First-principles data

| compound | symmetry | theory | result |
|---|---|---|---|
| Ba₂SrMoO₆ | P2₁/c | DFT-r2SCAN | calculated density 5.83 g/cc; decomposition energy (negative if stable) -17 meV/atom; cohesion energy 5.71 eV per atom |
| InCl₃ | Cmcm | DFT-r2SCAN | bulk modulus B 27 GPa |
| Y₄AsSe₃ | I4/mmm | r2SCAN+rVV10 | bulk modulus B 85 GPa |
| LuAlSi | Cmcm | DFT-r2SCAN | formation energy from the elements -0.6 eV per atom |